First-principles data

Calculations on the Hf(Ga)–H(i) complex in β-gallium oxide (Cs-symmetric center with net charge 0 at a 6-coordinated gallium position) with HSE06 at r2SCAN's lattice yield a ⟨d(H–Ga)⟩ (defect H, 2 neighbors, 80-site cell, 1 k-point) of 1.850 Å.